Ba4As2Se [I-42d] was studied in hybrid DFT (HSE06), where its calculated direct band gap equals 1.84 eV and its calculated electronic band gap E_g with SOC included equals 1.75 eV. the lithium mercury chloride Li2HgCl4 [#227] was studied in hybrid DFT (HSE06), where its calculated direct band gap equals 3.77 eV and its calculated electronic band gap E_g with SOC included equals 3.74 eV. Within r²SCAN+rVV10, the silver telluride Ag10Te [#147] is found to have a Wulff-averaged surface energy of 0.60 J m⁻², a surface area fraction of the dominant form on the equilibrium crystal shape of 58 %, a particle flatness (Wulff model) of 2.75, a crystal elongation from the Wulff construction of 1, a sphericity of the equilibrium crystal shape of 0.76 and a formation energy of a 5 nm nanoparticle of 0.118 eV/atom. Within DFT (r2SCAN), HfZrAl2C2N2 [#166] is found to have an incompressibility of 213 GPa.